Crystal	Case	Theory	Remark	Energy of the transition state relative to the gas-phase reactant [eV]
CH3OH* → CH3O* + H* on Ru(0001) already carrying 2.9 × 10¹⁴ PF3/cm²	1.02 nm² cell	RPBE//rev-vdW-DF2	any barrier to entering the layer is left out	0.85
the reaction HCOOH* → COOH* + H* on Mo(321) precovered with 2.4 (Cp) per nm²	1.67 nm² cell	r²SCAN+rVV10//rev-vdW-DF2	the same calculation in rev-vdW-DF2 missed its lab check on clean surfaces' barriers; the layer has a lower arrangement that the search missed; the barrier may be far too high, as the path may not begin at the reactant's lowest pose; any barrier to entering the layer is left out	-1.28
RhH(CO)4* dissociation to Rh(CO)4* + H* on H/Rh(111) with an initial coverage of 9.9 H atoms/nm²	1.01 nm² cell	r²SCAN+rVV10//rev-vdW-DF2	the same calculation in rev-vdW-DF2 missed its lab check on clean surfaces' barriers; the slab's lower magnetic state isn't used	-3.96
Ir(100): BH2OC(CF3)(CHC(CF3)(O))* -> BHOC(CF3)(CHC(CF3)(O))* + H*	-	RPBE//rev-vdW-DF2	-	0.48